monoclinic V₂NiCl₆ (C2/m) | r2SCAN+U | net magnetic moment: 0.00 μB/atom
monoclinic SnCr₂BaS₅ (P2₁/c) | DFT-r2SCAN | net magnetic moment: 0.00 μB/atom
orthorhombic SnMn₂SiO₆ (Pnma) | r2SCAN+U+rVV10 | volume: 11.8 Å³/atom
monoclinic ordered Hg₀.₅Zn₀.₅F₂ (P2/c) | DFT-r2SCAN | volume: 13.1 Å³/atom
orthorhombic PtPbO₂ (Imma) | DFT-r2SCAN | formation energy: -0.91 eV/atom
orthorhombic CuTiO₅Te (P2₁2₁2₁) | r2SCAN+rVV10 | formation energy: -1.86 eV/atom
LiGa2SbSe2 (I-4m2), light: sun, lifetime: 1, gap: HSE06, bands: semilocal, shift: 0.8 | HSE06, with r2SCAN's spin-orbit correction and a shift set by hand (remark: with an input set by hand) | calculated band gap in the cell: 1.53 eV
monoclinic Cr₂Si (C2/m) | DFT-r2SCAN | net magnetic moment: 0.00 μB/atom
trigonal Be₂Cu₂O₅ (P3̄m1) | DFT-r2SCAN | largest atomic moment: 0.81 μB | magnetisation: 0.00 T | size of the spin polarisation at Fermi level: 0.00 % | lead of parallel spins over the best other order: -94 meV per magnetic atom
orthorhombic Mn₃V₂Ge (Immm) | DFT-r2SCAN | density: 6.86 g/cm³ | energy above competing phases: 14 meV/atom | cohesive energy: 4.09 eV/atom | states at Fermi level: 0.30 per eV per atom
orthorhombic CoMoMg (Imma) | DFT-r2SCAN | net magnetic moment: 0.00 μB/atom
monoclinic Nb₇Ge₃ (P2₁/m) | DFT-r2SCAN | formation energy: -0.45 eV/atom
orthorhombic InYBa₃Sb₄ (Pnnm) | DFT-HSE06 | volume: 38.2 Å³/atom
orthorhombic GaCuP (Imm2) | r2SCAN+rVV10 | formation energy: -0.27 eV/atom
Zr3N (Pnma), (100) surface | DFT-r2SCAN | work function: 3.13 eV
orthorhombic TiY₂BaO₆ (Pnma) | r2SCAN+rVV10 | density: 5.04 g/cm³ | energy above competing phases: 66 meV/atom | cohesive energy: 6.93 eV/atom